Simulation summary

r2SCAN meta-GGA gives half-Heusler HoNiBi a magnetic moment per atom of 1.26 μB/atom.